First-principles data

formula & symmetry & system & theory & remark & E_surf [J/m^2] \\
\hline
NbP(110) surface & I4_1md & thickness t = 7.0 Å & TPSS & doubtful: it includes the strain energy of another functional's geometry & 2.32 \\